Calculated properties

When a surface Rh atom (bonded to 9 Rh, and to Cl of the adsorbate; level with the adsorbate-free surface's top heavy atom; one of 2 alike) beside reacted AlCl3 (split into AlCl2 (on Rh) and Cl (on Rh)) on bare (111)-oriented rhodium surface (adsorbate coverage of 1.01 per nm²) is calculated with RPBE ΔSCF on r2SCAN+rVV10 geometries (remark: its lab check passed, but had no case like this; other products may be lower), the Rh 3d5/2 binding energy (referenced to the Fermi level, calibrated to one measured line) is 306.89 eV and the XPS chemical shift of Rh 3d5/2 from the substrate component is -0.33 eV.